Computed values

Calculations on the (111) surface of HfC (Fm-3m) (16.1 Å slab, with a stepped cut in a cell of 6.56 × 6.56 Å at 60°, on one of the slab's two faces, for the Hf atom 1.79 Å below the outermost atom) with r2SCAN (remark: r2SCAN probably overstates the clean faces' magnetism; may depend on the slab's thickness) yield a net Bader charge of 1.69 e, a d_min(Hf-C) of 2.239 Å and a site-resolved magnetic moment of 0.22 Bohr magnetons.
With r2SCAN, we obtain for cubic iron monoaluminide(100) (#221) (17.0 Å slab, cut between atomic planes 1.42 Å apart, with Fe outermost on one side and Al on the other, reconstructed in a cell of 5.68 × 5.68 Å, on the side cut with Al outermost, for the outermost Al atom) (remark: a lower, probably false magnetic state was set aside) a net Bader charge of 1.51 e and a d_min(Al-Fe) of 2.345 Å.
With r2SCAN, we obtain for the (0001) surface of IrAl3 (P63/mmc) (Na3As-type structure, 15.5 Å slab, with a stepped cut in a cell of 8.53 × 8.53 Å at 60°, on one of the slab's two faces, for the Al atom 2.33 Å below the outermost atom) (remark: r2SCAN probably overstates the clean faces' magnetism; may depend on the slab's thickness) a net Bader charge of 1.86 e and a d_min(Al-Ir) of 2.47 Å.
Calculations on cubic boron nitride(100) (#216) (slab thickness 18.0 Å, stepped cleavage surface, lateral cell dimensions 5.11 × 5.11 Å, B at depth 1.24 Å from the uppermost atom) with r2SCAN (remark: may depend on the slab's thickness) yield a net Bader charge of 2.25 e and a d_min(B-N) of 1.492 Å.
Calculations on the (100) surface of IrSi (Pnma) (MnP-type structure, axes b < a < c, 16.6 Å slab, with a stepped cut in a cell of 6.50 × 7.06 Å at 63°, on one of the slab's two faces, for the outermost Si atom) with r2SCAN yield a q_Bader (lower of 2 distinct values) of 0.95 e, a net Bader charge, the higher of its 2 different values of 1.17 e, a minimum Si–Ir separation (smallest of its 2 different values) of 2.264 Å and a shortest Si-Ir interatomic distance, higher of 2 distinct values of 2.352 Å.
With r2SCAN, we obtain for tetragonal tantalum trialuminide(110) (#139) (D0₂₂ structure, 16.3 Å slab, stepped surface in a 5.42 × 8.50 Å cell, for the Al atom 2.37 Å below the outermost atom) a net Bader charge of 0.27 e and a minimum Al-Al distance of 2.71 Å.